Simulation summary

formula	space group	theory	shear modulus [GPa]	Young's modulus [GPa]
CrO(OH)	R3m	DFT-r2SCAN	52	137